With r²SCAN+rVV10 on r²SCAN geometries, we obtain for mode I cleavage on (0001) in Re (P6<sub>3</sub>/mmc, hexagonal) (cleaved between atomic layers spaced 2.23 Å apart) (remark: not checked against measurements; in r2SCAN the structure is unstable, or nearly so, even before it's strained) an unrelaxed work of separation (both surfaces combined) of 6.96 J/m^2 and a rigid-block cohesive strength estimated at the separation of maximum traction in r2SCAN of 46.5 GPa.

With r2SCAN, we obtain for mode I cleavage on (010) in ZrO<sub>2</sub> (P2<sub>1</sub>/c, monoclinic) (baddeleyite form, cell edges a < b < c, 99° between a and c, bulk layer spacing 0.08 Å at the cut, each face ending in oxygen) (remark: not checked against measurements) an unrelaxed work of separation (both surfaces combined) of 5.83 J/m^2, a σ<sub>max</sub> of the rigid traction–separation curve of 42.5 GPa, a separation δ at maximum traction of 0.56 angstrom and an unrelaxed work of separation per bond broken of 1.23 eV.